Formula, Symmetry, Case, Method, Result
BaAu2O4, I41/a, "neutral Au vacancy, 28-atom cell", r2SCAN meta-GGA, total spin moment ms of the cell 3 Bohr magnetons; largest local spin magnetic moment μ_spin 0.520 Bohr magnetons
ordered CsCl0.5Br0.5, P4/mmm, "sulfur at the bromine position (SBr), (001)-oriented, in-plane biaxial strain of +1.2%, 1 of 8 sites doped", MACE-MPA-0 (machine-learned potential), substitutional energy 2.9 eV